- MgCdHg$_3$S$_5$ (R3m), substitutional Br impurity at the S site (next to 1 Cd and 3 Hg), 1 in 20: r2SCAN meta-GGA calculated widest gap near the Fermi level 0.549 eV, calculated gap between filled and empty levels 0.000 eV